Simulation summary

| Crystal | Symmetry | System | Theory | Remark | Highest Γ-point phonon frequency [cm-1] |
|---|---|---|---|---|---|
| K$_{2}$ZnGeCl$_{6}$ | R3 | +3% biaxial strain parallel to (10$\bar{1}$0) | r2SCAN | without LO-TO splitting | 350 |